First-principles data

rubidium mercury platinum bromide (Rb$_{2}$HgPtBr$_{6}$) (space group No. 225) | r2SCAN+rVV10 | colour CIELAB (L*): 56 | colour CIELAB (a*): 15 | colour CIELAB (b*): 11 | colour CIELAB (C*): 19
Sc6PtCu5 (space group Cmmm) | DFT-r2SCAN | colour CIELAB (L*): 70 | colour CIELAB (a*): 7 | colour CIELAB (b*): 18 | colour CIELAB (C*): 20
Ba3Pd2Sb4 (space group C2/m) | r2SCAN+rVV10 | colour CIELAB (L*): 70 | colour CIELAB (a*): 0.00 | colour CIELAB (b*): 0.00 | colour CIELAB (C*): 1
yttrium vanadium germanide (YVGe) (space group No. 129) | DFT-r2SCAN | colour CIELAB (L*): 75 | colour CIELAB (a*): -2 | colour CIELAB (b*): 2 | colour CIELAB (C*): 3